DFT results

formula & symmetry & case & method & density of states within about 0.2 eV of the Fermi level [states/eV per atom] \\
\hline
Ti$_{3}$CoS$_{6}$ & R$\bar{3}$, #148 & (11$\bar{2}$0) surface, 11.5 Å thick layer & rev-vdW-DF2 & 0.535 \\